DFT results

Formula	Symmetry	System	Theory	Result
ZrMoS2Te2	P-6m2	using the TiMoS2Te2 cell parameters	r²SCAN+rVV10	electronic density of states near the Fermi level (within about 0.2 eV) 0.726 states/eV per atom
Ba2CdF6	I4/mmm	-	DFT-HSE06	computed lowest direct bandgap 7.076 eV